Computed values

magnesium orthovanadate (R-3m), (0001) surface, d_slab = 13.7 Å
functional: hybrid DFT (HSE06)
electron affinity (EA): 4.97 eV

Sc4FeIn3 (P4/mmm)
functional: r2SCAN+rVV10
magnetization M: 0.06 μB per atom